Relaxed structures from a DFT study of B on Si's site at the C core of the 90° Shockley partial in SiC (F-43m)

They can include metastable forms and reference structures, such as a clean host or a free molecule. Learned potentials proposed many of the starting structures, and made any amorphous part.

The defect in the dipole's cell (BC288Si287, charge -1), relaxed in r2SCAN:
576
Lattice="15.0888 -15.1411 0.0158 16.9147 15.1411 -0.0209 0 0 12.3218" pbc="T T T"
C 12.056 -10.413 0.01
C 8.45 -7.879 0.015
C 15.645 -5.366 0.004
C 20.924 -5.382 0.004
Si 22.695 -4.789 0.021
Si 6.603 -4.694 0.011
C 22.752 -2.902 0.023
C 27.845 -2.917 0.007
C 6.525 -2.802 0.006
C 17.539 -2.847 0.001
Si 2.874 -2.192 0.011
C 2.614 -0.306 0.032
C 14.296 -0.322 0.001
Si 0.81 0.328 0.004
Si 6.049 0.364 0.017
C 16.278 2.209 -0.002
C 27.269 2.159 0.005
Si 18.08 2.84 -0.006
Si 29.046 2.835 -0.008
Si 12.824 2.895 -0.001
C 18.154 4.733 0.001
C 23.551 4.684 0.028
C 12.867 4.763 0.005
Si 25.357 5.334 0.003
Si 14.629 5.376 0.003
Si 19.951 5.354 0.005
C 9.337 7.241 -0.003
C 14.636 7.254 0.006
C 19.968 7.253 0.002
Si 11.101 7.85 0.019
Si 16.4 7.887 0
Si 21.759 7.889 0.007
C 11.081 9.714 0.047
C 16.363 9.775 -0.004
C 21.732 9.791 -0.004
Si 12.826 10.355 0.005
Si 18.127 10.411 -0.007
C 18.03 12.299 -0.015
Si 14.47 12.91 -0.018
Si 10.915 0.499 0.138
Si 23.546 2.758 0.065
Si 24.521 -2.324 0.17
C 25.057 -0.5 0.606
Si 8.813 0.505 1.166
C 26.591 -0.493 1.315
C 9.412 -2.732 1.448
C 13.052 -12.934 1.546
Si 14.814 -12.29 1.549
C 14.737 -10.404 1.548
C 20.026 -10.364 1.528
Si 16.505 -9.764 1.541
C 11.134 -7.885 1.546
C 16.487 -7.882 1.532
C 21.768 -7.881 1.535
Si 12.939 -7.255 1.542
Si 18.254 -7.252 1.538
Si 23.539 -7.294 1.549
C 12.969 -5.353 1.547
C 18.291 -5.369 1.543
C 7.552 -5.296 1.547
Si 20.063 -4.756 1.544
Si 9.373 -4.662 1.507
Si 14.777 -4.737 1.54
C 20.15 -2.87 1.54
C 14.881 -2.84 1.547
Si 11.344 -2.155 1.525
Si 16.697 -2.209 1.538
C 22.172 -0.382 1.489
C 16.937 -0.32 1.526
Si 18.761 0.308 1.498
Si 30.173 0.315 1.511
C 3.256 2.235 1.531
C 13.648 2.216 1.54
C 18.961 2.199 1.528
C 8.447 2.319 1.466
Si 15.426 2.847 1.54
Si 20.796 2.804 1.533
Si 4.978 2.909 1.515
Si 10.198 2.946 1.525
C 15.495 4.735 1.542
C 20.848 4.71 1.543
C 26.246 4.668 1.539
C 10.218 4.795 1.539
Si 6.69 5.404 1.506
Si 11.987 5.379 1.545
Si 17.275 5.367 1.541
C 17.291 7.259 1.541
C 22.67 7.254 1.549
Si 13.746 7.872 1.547
Si 19.072 7.891 1.54
C 13.713 9.749 1.549
C 19.041 9.788 1.536
Si 15.462 10.396 1.536
Si 20.822 10.433 1.535
C 15.37 12.281 1.524
Si 17.109 12.933 1.523
C 16.886 14.823 1.518
Si 11.136 -9.801 1.55
Si 7.552 -7.23 1.557
C 23.54 -5.446 1.559
Si 25.289 -4.839 1.625
C 3.824 -2.812 1.555
Si 21.923 -2.274 1.553
Si 26.964 -2.329 1.554
Si 5.61 -2.142 1.568
C 5.334 -0.255 1.613
C 11.757 -0.3 1.589
Si 13.503 0.321 1.557
Si 3.477 0.35 1.563
Si 26.271 2.73 1.552
Si 22.657 5.33 1.567
C 11.987 7.242 1.557
C 25.263 -2.995 1.715
C 24.384 2.108 1.656
Si 23.92 0.232 1.869
C 9.092 -0.276 2.893
Si 8.604 -2.104 3.021
C 29.278 -0.336 3.011
Si 21.34 0.267 3.019
Si 27.402 0.266 2.964
Si 7.574 2.949 3.014
C 7.576 4.803 3.042
C 15.713 -12.925 3.089
Si 17.461 -12.279 3.092
C 12.051 -10.421 3.089
C 17.391 -10.398 3.087
Si 13.837 -9.779 3.087
Si 19.144 -9.757 3.081
C 8.445 -7.883 3.096
C 13.825 -7.886 3.086
C 19.126 -7.886 3.083
Si 15.61 -7.258 3.085
Si 20.887 -7.274 3.08
Si 10.244 -7.231 3.084
C 15.647 -5.367 3.084
C 20.902 -5.416 3.085
C 10.26 -5.302 3.071
Si 22.666 -4.847 3.092
Si 12.088 -4.707 3.087
Si 17.431 -4.739 3.083
Si 6.656 -4.636 3.094
C 22.676 -3.02 3.089
C 27.848 -2.903 3.102
C 12.167 -2.807 3.096
C 17.536 -2.849 3.08
C 6.646 -2.668 3.092
Si 2.867 -2.194 3.089
Si 14.029 -2.197 3.09
Si 19.324 -2.227 3.077
C 2.623 -0.304 3.087
C 14.298 -0.311 3.111
C 19.547 -0.336 3.056
Si 0.821 0.327 3.071
Si 10.865 0.344 3.091
Si 16.105 0.32 3.086
C 11.014 2.236 3.06
C 16.286 2.21 3.078
C 21.659 2.157 3.096
C 27.244 2.164 3.065
C 5.818 2.354 3.068
Si 18.087 2.839 3.073
Si 29.034 2.823 3.06
Si 12.79 2.85 3.076
C 12.846 4.733 3.083
C 18.16 4.735 3.078
C 23.547 4.683 3.129
Si 25.356 5.33 3.087
Si 9.338 5.399 3.073
Si 14.618 5.361 3.082
Si 19.958 5.358 3.082
C 14.628 7.243 3.085
C 9.333 7.252 3.082
C 19.979 7.265 3.08
Si 11.103 7.846 3.102
Si 16.396 7.882 3.081
Si 21.775 7.906 3.085
C 11.089 9.699 3.129
C 16.36 9.77 3.077
C 21.763 9.83 3.076
Si 12.825 10.358 3.094
Si 18.124 10.408 3.074
C 18.025 12.297 3.064
Si 14.464 12.918 3.056
Si 6.011 0.504 3.215
Si 23.534 2.758 3.185
Si 24.356 -2.349 3.267
C 23.845 -0.514 3.732
Si 8.104 0.511 4.25
C 22.305 -0.503 4.405
C 26.734 -0.38 4.548
C 8.436 2.321 4.549
C 13.038 -12.937 4.622
Si 14.809 -12.295 4.629
C 14.733 -10.408 4.629
C 20.024 -10.36 4.632
Si 11.154 -9.778 4.631
Si 16.502 -9.767 4.633
C 11.144 -7.872 4.624
C 16.484 -7.885 4.639
C 21.77 -7.879 4.624
Si 18.251 -7.257 4.629
Si 23.539 -7.284 4.639
Si 7.551 -7.231 4.638
Si 12.944 -7.25 4.631
C 12.974 -5.353 4.622
C 18.286 -5.376 4.625
C 23.542 -5.429 4.645
C 7.552 -5.3 4.633
Si 20.056 -4.77 4.624
Si 9.37 -4.665 4.624
Si 14.781 -4.738 4.63
C 20.135 -2.894 4.621
C 3.807 -2.83 4.623
C 14.888 -2.845 4.624
C 9.405 -2.735 4.62
Si 21.905 -2.331 4.612
Si 26.959 -2.272 4.632
Si 16.699 -2.21 4.622
Si 5.575 -2.143 4.628
C 16.94 -0.321 4.621
Si 3.416 0.342 4.648
Si 13.439 0.333 4.649
Si 18.742 0.312 4.603
Si 30.153 0.313 4.571
C 3.249 2.235 4.625
C 13.637 2.218 4.621
C 18.949 2.204 4.617
Si 15.423 2.843 4.618
Si 20.776 2.819 4.621
Si 26.341 2.809 4.638
Si 4.974 2.915 4.621
Si 10.192 2.9 4.598
C 15.493 4.733 4.621
C 20.841 4.72 4.627
C 26.281 4.713 4.622
C 10.214 4.766 4.609
Si 22.65 5.342 4.649
Si 6.692 5.402 4.595
Si 11.982 5.368 4.626
Si 17.275 5.364 4.619
C 11.985 7.234 4.638
C 17.29 7.255 4.62
C 22.667 7.26 4.631
Si 13.746 7.866 4.627
Si 19.071 7.887 4.62
C 13.715 9.741 4.628
C 19.037 9.781 4.614
Si 15.461 10.397 4.616
Si 20.816 10.423 4.614
C 15.369 12.286 4.602
Si 17.11 12.934 4.602
C 16.888 14.825 4.584
Si 25.298 -4.827 4.684
C 25.278 -2.975 4.74
Si 11.301 -2.157 4.652
C 5.161 -0.28 4.682
C 11.576 -0.271 4.695
C 24.558 2.142 4.741
Si 24.989 0.259 4.954
C 7.824 -0.283 5.96
Si 21.512 0.258 6.049
Si 8.322 -2.138 6.093
C 19.635 -0.34 6.103
C 29.361 -0.338 6.127
Si 27.568 0.266 6.082
C 21.691 2.158 6.138
C 5.872 2.258 6.145
Si 7.585 2.935 6.102
C 7.576 4.79 6.128
Si 9.341 5.386 6.148
C 18.03 12.299 6.146
Si 14.47 12.91 6.144
C 15.707 -12.924 6.172
Si 17.452 -12.27 6.178
C 12.056 -10.413 6.171
C 17.386 -10.383 6.179
Si 13.842 -9.771 6.176
Si 19.137 -9.736 6.167
C 8.45 -7.879 6.18
C 13.826 -7.882 6.169
C 19.12 -7.866 6.175
Si 15.614 -7.258 6.215
Si 20.89 -7.255 6.168
Si 10.257 -7.24 6.171
C 15.645 -5.366 6.168
C 20.924 -5.382 6.168
C 10.276 -5.327 6.152
Si 22.695 -4.789 6.184
Si 6.603 -4.694 6.172
Si 12.1 -4.721 6.168
Si 17.429 -4.741 6.169
C 22.752 -2.901 6.185
C 27.845 -2.917 6.168
C 6.525 -2.802 6.167
C 12.198 -2.826 6.162
C 17.539 -2.847 6.162
Si 2.874 -2.192 6.172
Si 14.041 -2.213 6.171
Si 19.334 -2.225 6.154
C 2.614 -0.306 6.193
C 14.296 -0.321 6.167
Si 0.81 0.328 6.166
Si 16.094 0.317 6.154
Si 6.049 0.364 6.178
C 16.278 2.209 6.159
C 27.269 2.159 6.166
C 11.07 2.345 6.153
Si 18.08 2.84 6.156
Si 23.546 2.757 6.227
Si 29.046 2.835 6.156
Si 12.824 2.895 6.161
C 18.154 4.733 6.162
C 23.551 4.684 6.19
C 12.867 4.763 6.166
Si 25.357 5.334 6.167
Si 14.629 5.376 6.163
Si 19.951 5.354 6.166
C 9.337 7.241 6.158
C 14.636 7.254 6.167
C 19.968 7.253 6.163
Si 11.101 7.85 6.18
Si 16.4 7.887 6.161
Si 21.759 7.889 6.168
C 11.081 9.714 6.208
C 16.363 9.775 6.157
C 21.732 9.791 6.157
Si 12.826 10.355 6.166
Si 18.127 10.411 6.154
Si 24.521 -2.324 6.332
Si 10.915 0.498 6.299
C 25.056 -0.5 6.767
Si 8.813 0.505 7.326
C 26.591 -0.492 7.477
C 9.411 -2.732 7.609
C 8.447 2.319 7.626
C 13.054 -12.932 7.707
Si 14.816 -12.282 7.713
C 14.739 -10.403 7.711
C 20.028 -10.366 7.692
Si 11.143 -9.795 7.717
Si 16.493 -9.724 7.73
C 11.149 -7.883 7.714
C 21.772 -7.882 7.699
Si 12.977 -7.256 7.738
Si 18.214 -7.254 7.726
Si 23.54 -7.295 7.711
Si 7.551 -7.229 7.721
C 12.97 -5.354 7.709
C 18.29 -5.371 7.706
C 23.541 -5.446 7.72
C 7.552 -5.296 7.708
Si 14.791 -4.772 7.736
Si 20.057 -4.759 7.708
Si 9.373 -4.662 7.67
C 14.885 -2.856 7.715
C 20.149 -2.872 7.701
C 3.824 -2.812 7.716
Si 21.921 -2.275 7.715
Si 26.964 -2.328 7.716
Si 11.343 -2.155 7.688
Si 16.695 -2.217 7.705
Si 5.61 -2.142 7.729
C 22.172 -0.383 7.65
C 16.937 -0.323 7.688
Si 3.478 0.349 7.725
Si 13.502 0.322 7.721
Si 18.76 0.306 7.66
Si 30.174 0.318 7.673
C 3.258 2.232 7.695
C 13.648 2.217 7.702
C 18.961 2.198 7.689
Si 26.274 2.733 7.714
Si 15.425 2.846 7.702
Si 20.795 2.803 7.695
Si 4.979 2.908 7.678
Si 10.199 2.946 7.685
C 15.495 4.735 7.703
C 20.848 4.71 7.704
C 26.249 4.67 7.701
C 10.218 4.795 7.699
Si 22.657 5.33 7.729
Si 6.691 5.403 7.669
Si 11.988 5.379 7.705
Si 17.275 5.367 7.702
C 11.988 7.242 7.717
C 17.291 7.259 7.702
C 22.67 7.254 7.71
Si 13.746 7.872 7.708
Si 19.072 7.891 7.701
C 13.713 9.749 7.709
C 19.041 9.788 7.697
Si 15.462 10.396 7.697
Si 20.822 10.432 7.696
C 15.37 12.281 7.685
Si 17.109 12.933 7.684
C 16.887 14.823 7.68
C 16.436 -7.844 7.802
Si 25.289 -4.839 7.786
C 5.335 -0.256 7.774
C 11.757 -0.3 7.75
C 24.385 2.108 7.818
C 25.263 -2.995 7.876
Si 23.92 0.233 8.03
C 9.091 -0.276 9.054
Si 27.405 0.27 9.125
C 15.714 -12.924 9.25
C 12.065 -10.407 9.25
C 17.392 -10.399 9.248
Si 19.141 -9.754 9.242
Si 13.862 -9.734 9.248
C 19.129 -7.887 9.244
C 13.936 -7.847 9.247
B 15.615 -7.257 9.246
Si 20.883 -7.275 9.241
Si 10.251 -7.231 9.245
C 15.644 -5.484 9.245
C 20.902 -5.417 9.246
C 10.26 -5.301 9.232
Si 17.397 -4.775 9.244
Si 12.091 -4.71 9.248
C 17.529 -2.865 9.241
Si 2.866 -2.195 9.25
Si 19.317 -2.235 9.238
Si 8.604 -2.104 9.182
C 2.622 -0.305 9.248
C 19.545 -0.34 9.217
C 29.279 -0.334 9.172
Si 0.822 0.329 9.231
Si 16.105 0.317 9.247
Si 21.338 0.265 9.18
C 11.014 2.237 9.221
C 16.286 2.209 9.239
C 27.249 2.17 9.226
C 5.82 2.353 9.229
Si 18.087 2.838 9.234
Si 29.042 2.835 9.221
Si 7.575 2.948 9.175
Si 12.789 2.851 9.237
C 12.846 4.734 9.244
C 18.16 4.734 9.239
C 7.578 4.802 9.203
Si 25.358 5.331 9.248
Si 9.339 5.399 9.234
Si 14.618 5.361 9.243
Si 19.958 5.358 9.243
C 14.628 7.244 9.246
C 9.336 7.252 9.243
C 19.978 7.265 9.241
Si 16.396 7.882 9.242
Si 21.774 7.906 9.246
C 16.36 9.77 9.238
C 21.763 9.83 9.236
Si 18.124 10.408 9.235
C 18.025 12.296 9.225
Si 14.465 12.919 9.217
Si 17.461 -12.274 9.253
C 8.448 -7.882 9.257
Si 22.664 -4.848 9.253
Si 6.655 -4.636 9.254
C 22.676 -3.021 9.25
C 27.848 -2.903 9.263
C 12.167 -2.807 9.257
C 6.646 -2.668 9.253
Si 14.032 -2.204 9.251
C 14.298 -0.313 9.272
Si 10.865 0.345 9.252
C 21.659 2.156 9.257
Si 23.535 2.758 9.346
C 23.548 4.683 9.29
Si 11.104 7.846 9.263
C 11.09 9.699 9.29
Si 12.825 10.358 9.255
Si 24.355 -2.348 9.429
Si 6.012 0.503 9.376
C 23.844 -0.514 9.893
Si 8.105 0.511 10.411
C 22.304 -0.503 10.566
C 16.434 -7.847 10.691
C 26.734 -0.379 10.708
Si 30.154 0.315 10.731
C 8.437 2.321 10.71
C 16.888 14.826 10.745
C 13.04 -12.935 10.783
Si 14.81 -12.287 10.787
C 14.735 -10.406 10.788
C 20.027 -10.362 10.791
Si 11.161 -9.773 10.786
Si 16.491 -9.727 10.766
C 11.16 -7.87 10.777
C 21.774 -7.88 10.781
Si 12.982 -7.251 10.756
Si 18.211 -7.258 10.762
Si 23.541 -7.284 10.798
Si 7.55 -7.231 10.797
C 12.976 -5.354 10.782
C 18.285 -5.378 10.784
C 23.543 -5.429 10.806
C 7.551 -5.3 10.794
Si 14.794 -4.772 10.756
Si 20.05 -4.772 10.782
Si 25.298 -4.827 10.845
Si 9.37 -4.664 10.783
C 14.891 -2.86 10.778
C 20.134 -2.895 10.782
C 3.807 -2.831 10.784
C 9.404 -2.734 10.78
Si 21.903 -2.331 10.772
Si 26.959 -2.271 10.793
Si 11.3 -2.157 10.811
Si 16.697 -2.217 10.778
Si 5.575 -2.143 10.789
C 5.161 -0.281 10.843
C 16.94 -0.324 10.781
Si 3.416 0.34 10.807
Si 13.438 0.333 10.807
Si 18.741 0.31 10.763
C 3.251 2.232 10.782
C 13.636 2.218 10.782
C 18.949 2.203 10.778
Si 15.423 2.843 10.778
Si 20.776 2.818 10.782
Si 26.343 2.812 10.798
Si 4.974 2.914 10.78
Si 10.192 2.9 10.759
C 15.493 4.733 10.782
C 20.841 4.72 10.788
C 26.284 4.715 10.782
C 10.214 4.767 10.77
Si 22.65 5.342 10.81
Si 6.693 5.401 10.754
Si 11.982 5.368 10.787
Si 17.275 5.364 10.78
C 11.986 7.235 10.799
C 17.289 7.255 10.781
C 22.667 7.26 10.791
Si 13.746 7.866 10.788
Si 19.07 7.887 10.781
C 13.716 9.741 10.789
C 19.037 9.78 10.774
Si 15.462 10.397 10.777
Si 20.816 10.423 10.775
C 15.369 12.286 10.763
Si 17.11 12.935 10.763
C 25.278 -2.975 10.901
C 11.576 -0.27 10.855
C 24.56 2.143 10.902
Si 24.989 0.26 11.114
C 7.824 -0.283 12.122
Si 21.512 0.258 12.209
Si 27.568 0.266 12.242
C 15.707 -12.924 12.33
Si 17.452 -12.27 12.328
C 17.386 -10.383 12.318
Si 13.842 -9.771 12.326
Si 19.137 -9.736 12.319
C 13.826 -7.882 12.327
C 19.12 -7.866 12.313
Si 15.614 -7.258 12.279
Si 20.89 -7.255 12.317
Si 10.257 -7.24 12.318
C 10.276 -5.327 12.311
Si 12.1 -4.721 12.317
Si 17.429 -4.741 12.32
C 12.198 -2.826 12.321
Si 14.041 -2.213 12.317
Si 19.334 -2.225 12.313
Si 8.322 -2.138 12.254
C 19.635 -0.339 12.263
C 29.361 -0.338 12.287
Si 16.094 0.317 12.311
C 21.691 2.158 12.299
C 5.872 2.258 12.305
C 11.07 2.345 12.314
Si 7.585 2.935 12.263
C 7.576 4.79 12.289
Si 9.341 5.386 12.309
